DFT results

Q: What does r2SCAN+rVV10 give for one Cs atom on free-standing monolayer 1T-HfS2 with one S vacancy in the upper face (where it lands from below)?
A: The net atomic charge of Cs from Bader analysis is 0.90 e, the Hirshfeld-partitioned spin magnetization on Cs is 0.00 μB, the net spin magnetization is 1 μB and the shortest cesium–sulfur distance is 3.40 angstrom.

Q: What does DFT-r2SCAN give for an extra Cs atom in porous organosilicate glass (SiCOH) with two methyl groups to three Si (charge +1, mean over cells) (remark: the glass is a bond-switching model; a saddle is unconfirmed)?
A: The Bader charge of Cs at the transition state of migration is 0.94 e, the net spin moment at the migration saddle point is 0.0 μB, the distance from Cs to its nearest atom at the transition state of migration is 2.91 angstrom and the strain energy of the glass at the transition state of migration is 0.40 eV.